| compound | space group | functional | remark | formation energy referenced to the P-62m phases of Zr3Ti3Sn2Pb and Zr3Nb3Sn2Pb [meV atom⁻¹] |
|---|---|---|---|---|
| Zr3Ti2NbSn2Pb | Amm2 | HSE03+SOC | doubtful: it includes the strain energy of another functional's geometry | -22.14 |